Crystal & Symmetry & System & Theory & Remark & Result \\
\hline
PdNiCu4 & P4/mmm & - & EAM (force field) & doubtful: it relaxed to a cell whose proportions differ from the given one's by over 8%; without LO-TO splitting & highest optical phonon frequency at Γ 274 cm^-1 \\
YAu$_{4}$Zn$_{3}$(10$\bar{1}$0) & R$\bar{3}$m, rhombohedral & slab thickness = 5.1 Å & PET-MAD-S 1.6 (machine-learned potential) & - & γ$_{surf}$ 0.96 J m⁻² \\